Task: estimate the TM result for CaSn$_2$Bi$_2$ (R$\bar{3}$m) (remark: doubtful: it includes the strain energy of another functional's geometry).
Answer: formation enthalpy -0.29 eV per atom

Task: estimate the r2SCAN result for Zr2SeTe3 (Pm) (remark: doubtful: it includes the strain energy of another functional's geometry).
Answer: formation enthalpy -1.19 eV per atom

Q: What does r2SCAN give for Hg$_2$STe (I$\bar{4}$2d)?
A: The formation enthalpy is -0.20 eV per atom.

Task: estimate the HSE06 result for Mg$_4$La$_4$ZnCd$_3$In$_4$ (P$\bar{4}$3m).
Answer: formation enthalpy -0.41 eV per atom

In the lab, Mg2Ge (cubic, Fm-3m) shows a formation enthalpy of -115.2 kJ/mol (298 K).
Task: estimate the rVV10 result for Mg$_2$Ge (P$\bar{6}$2m) (remark: doubtful: it includes the strain energy of another functional's geometry).
Answer: formation enthalpy -0.17 eV per atom

Measurements on Pd2Si (P-62m) find a formation enthalpy of -0.8297 eV/atom.
Task: estimate the LDA result for Pd$_2$Si (Fm$\bar{3}$m) (remark: doubtful: it includes the strain energy of another functional's geometry).
Answer: formation enthalpy -0.65 eV per atom

Task: estimate the rVV10 result for InGaSe2 (Pmm2).
Answer: formation enthalpy -0.50 eV per atom

Q: What does optB88-vdW give for TiPt$_2$S$_5$Se (P3m1) (remark: doubtful: it includes the strain energy of another functional's geometry)?
A: The formation enthalpy is -0.84 eV per atom.